Computed values

formula	method	remark	computed Tauc gap [eV]
amorphous As32Sn13Se55	r2SCAN with HSE06's shift	a learned potential made the glass; this method failed a lab check: Tauc gap, between like materials	1.171